Q: What does r2SCAN give for MgAg5Zn6 in Immm?
A: The electric field gradient V_zz at Mg is 0.44 ×10²¹ V/m², the quadrupole asymmetry parameter for magnesium is 0.30, the magnitude of C_Q(Mg) is 2.12 MHz and the max. NQR freq. (Mg) is 0.625 MHz.

Task: estimate the r²SCAN+rVV10 result for C11H15NO2 in P2_1.
Answer: electric field gradient V_zz at N -9.84 ×10²¹ V/m², quadrupole asymmetry parameter for nitrogen 0.02, magnitude of C_Q(N) 4.86 MHz and max. NQR freq. (N) 3.67 MHz

Q: What does r²SCAN+U give for CaPuO2Br in P21/m?
A: The electric field gradient V_zz at Ca is 5.01 ×10²¹ V/m², the quadrupole asymmetry parameter for calcium is 0.29, the magnitude of C_Q(Ca) is 4.94 MHz, the max. NQR freq. (Ca) is 1.05 MHz, the electric field gradient V_zz at Br is 3.41 ×10²¹ V/m² and the quadrupole asymmetry parameter for bromine is 0.40.

Task: estimate the r2SCAN result for CuCl in Pa-3.
Answer: electric field gradient V_zz at Cu 5.06 ×10²¹ V/m², quadrupole asymmetry parameter for copper 0.00, magnitude of C_Q(Cu) 26.9 MHz, max. NQR freq. (Cu) 13.4 MHz, electric field gradient V_zz at Cl -7.28 ×10²¹ V/m² and quadrupole asymmetry parameter for chlorine 0.00

Task: estimate the r²SCAN+rVV10 result for La2Te2S in Ibam.
Answer: electric field gradient V_zz at S -2.24 ×10²¹ V/m², quadrupole asymmetry parameter for sulfur 0.48, magnitude of C_Q(S) 3.77 MHz and max. NQR freq. (S) 1.95 MHz

Q: What does r2SCAN give for Mo2W4V in P-1?
A: The electric field gradient V_zz at V is 0.95 ×10²¹ V/m², the quadrupole asymmetry parameter for vanadium is 0.71, the magnitude of C_Q(V) is 1.19 MHz, the max. NQR freq. (V) is 0.242 MHz, the electric field gradient V_zz at Mo is -1.00 ×10²¹ V/m² and the quadrupole asymmetry parameter for molybdenum is 0.41.

Task: estimate the r2SCAN result for Al6Ga2Hf in C2/m.
Answer: electric field gradient V_zz at Hf -13.4 ×10²¹ V/m², quadrupole asymmetry parameter for hafnium 0.31, magnitude of C_Q(Hf) 1088 MHz, max. NQR freq. (Hf) 231 MHz, electric field gradient V_zz at Ga 6.14 ×10²¹ V/m² and quadrupole asymmetry parameter for gallium 0.18

Q: What does r²SCAN+rVV10 give for C7H9BrClNO4 in P-1?
A: The electric field gradient V_zz at N is 2.36 ×10²¹ V/m², the quadrupole asymmetry parameter for nitrogen is 0.12, the magnitude of C_Q(N) is 1.16 MHz, the max. NQR freq. (N) is 0.909 MHz, the electric field gradient V_zz at Br is 73.6 ×10²¹ V/m² and the quadrupole asymmetry parameter for bromine is 0.13.